Computed values

Q: What does PBEsol on HSE06 geometries give for the barium–fluorine complex (Ba(Hf)–F(i)) in monoclinic hafnium oxide (space group P2_1/c, no. 14) (charge 0, spin 1/2, about C1 symmetry, nucleus: Ba with 1 F at 2.40 Å and 7 O at 2.41 to 2.70 Å, part of the defect, 2.43 Å from the atom with the most spin) (remark: a lower, rearranged state exists; the isotropic part lacks core polarization)?
A: The isotropic ¹³⁷Ba hyperfine coupling a is 56.4 MHz and the anisotropic ¹³⁷Ba hyperfine parameter b (A∥ = a + 2b) is 63.4 MHz.